Computed values

* free-standing (011) slab of polar orthorhombic (Pca21) Hf₀.₅Zr₀.₅O₂ with 8 cation layers, polar axis c, Hf and Zr in alternate planes, with 2 H2O taken up on each face and 1 × (H⁺ taken off on the positive face and H⁺ added on the negative face) per 37 Å² cell: LDA on r2SCAN+rVV10 geometries (remark: not checked against measurements) E_surf (mean of both faces, relative to the crystal and free H2O at 0 K) 0.17 J m⁻², relative energy (references: bulk monoclinic P21/c and free H₂O, 0 K) 91.5 meV per cation, E_rel of the parent crystal (reference: bulk monoclinic P21/c) 43.3 meV per cation
* nickel monosilicide(010) (space group Pnma, no. 62), axes: 5.2 × 3.4 × 5.6 Å: RPBE//rev-vdW-DF2 (remark: not checked against measurements) E_surf 1.66 J m⁻²
* a free-standing (001) film of 6 cation layers cut from polar orthorhombic (Pca21) HfO2, polar axis c, with 1 × (Cl⁻ added on the positive face and H⁺ added on the negative face) per 26 Å² cell: PBEsol on r2SCAN+rVV10 geometries (remark: not checked against measurements) E_surf (mean of both faces, relative to the crystal and free HCl at 0 K) 1.19 J m⁻², relative energy (references: bulk monoclinic P21/c and free HCl, 0 K) 383.0 meV per cation, E_rel of the parent crystal (reference: bulk monoclinic P21/c) 60.0 meV per cation
* antipolar o-ZrO₂ (100) film (Pbca, freestanding, 6 cation layers thick), indexed on a 10.1 × 5.3 × 5.1 Å cell, with 1 HCl taken up on each face per 27 Å² cell: r2SCAN+rVV10 (remark: not checked against measurements) E_surf (mean of both faces, relative to the crystal and free HCl at 0 K) 0.81 J m⁻², relative energy (references: bulk monoclinic P21/c and free HCl, 0 K) 247.0 meV per cation, E_rel of the parent crystal (reference: bulk monoclinic P21/c) 21.0 meV per cation, average adsorption energy E_ads per HCl molecule, referenced to the clean slab (negative if favourable) -2.182 eV
* free-standing rs-ZnO(100) (bulk space group Fm-3m, thickness of 4 cation layers), bare: HSE06 on r2SCAN+rVV10 geometries (remark: not checked against measurements) E_surf (mean of both faces) 0.65 J m⁻², total energy minus that of bulk wurtzite (B4, P63mc) 450.6 meV per cation, energy of the crystal that it was cut from relative to the bulk wurtzite (P63mc) phase 265.5 meV per cation, magnitude of the vacuum-level offset between the two faces 0.00 eV
* substrate-free TiO₂ film (tetragonal rutile, P42/mnm) with (110) orientation and 4 layers of cations, 2×1 cell, with 2 × (O added as a peroxide) on each face per 38 Å² cell: one-shot HSE06 on r2SCAN+rVV10 orbitals and geometries (remark: not checked against measurements) E_surf (mean of both faces, relative to the crystal and free O2 at 0 K) 1.50 J m⁻², ΔE per O added as peroxide (from bare film + O₂, ΔE < 0 favourable) 1.241 eV, shift in bulk-based ionization potential from the bare-slab value (averaged over both surfaces) 0.26 eV
* tantalum trialuminide(213) (space group I4/mmm, no. 139), outer planes as cut: Ta/Al/Al/Al at depths of 0.0/0.4/0.7/1.1 Å, axes: 3.8 × 3.8 × 8.6 Å: RPBE//rev-vdW-DF2 (remark: not checked against measurements) E_surf (at mid-range chemical potentials) 2.31 J m⁻²
* hafnium monosilicide(110) (space group Pnma, no. 62), outer planes as cut: Hf/Hf/Si/Si at depths of 0.0/0.5/0.9/1.2 Å, axes: 6.9 × 3.8 × 5.2 Å: optB88-vdW//rev-vdW-DF2 (remark: not checked against measurements) E_surf (at mid-range chemical potentials) 2.39 J m⁻²
* a free-standing (001) film of 6 cation layers cut from β (C2/m) Ga2O3, indexed on a 12.2 × 3.0 × 5.8 Å cell, 2×1 cell, with 2 × (O replaced by 2 F) on each face per 37 Å² cell: LDA on r2SCAN+rVV10 geometries (remark: not checked against measurements) E_surf (mean of both faces, relative to the crystal and free HF and H2O at 0 K) -0.26 J m⁻², energy relative to the bulk β (C2/m) phase and free HF and H2O at 0 K -49.7 meV per cation, reaction energy relative to the bare film per O replaced by 2 F, consuming HF and releasing H₂O (negative if favorable) -2.272 eV, magnitude of the vacuum-level offset between the two faces 0.00 eV
* free-standing Al₂O₃(001) (θ parent phase, C2/m, thickness of 6 cation layers), indexed on a 11.8 × 2.9 × 5.6 Å cell, 2×1 cell, with 2 × (O replaced by NH) on each face per 34 Å² cell: r2SCAN on r2SCAN+rVV10 geometries (remark: not checked against measurements) E_surf (mean of both faces, relative to the crystal and free NH3 and H2O at 0 K) 2.75 J m⁻², energy relative to the bulk α (corundum, R-3c) phase and free NH3 and H2O at 0 K 543.4 meV per cation, energy of the crystal that it was cut from relative to the bulk α (corundum, R-3c) phase 54.6 meV per cation, surface functionalization energy per O replaced by NH (from the bare film, reactant NH₃, byproduct H₂O, negative if downhill) 0.261 eV
* CuAl(100) (space group C2/m, no. 12), outer planes as cut: AlCu/Cu/Al/Al at depths of 0.0/1.1/1.2/1.5 Å, axes: 12.1 × 4.1 × 6.9 Å: RPBE//rev-vdW-DF2 (remark: not checked against measurements) E_surf 1.60 J m⁻²
* free-standing (0001) film of 10 cation layers cut from layered hexagonal (P63/mmc) GaN, indexed on a 3.3 × 3.3 × 4.7 Å cell, bare: r2SCAN on r2SCAN+rVV10 geometries (remark: not checked against measurements) E_surf (mean of both faces) 0.41 J m⁻², total energy minus that of bulk wurtzite (B4, P63mc) 546.7 meV per cation, energy of the crystal that it was cut from relative to the bulk wurtzite (P63mc) phase 498.2 meV per cation, magnitude of the vacuum-level offset between the two faces 0.01 eV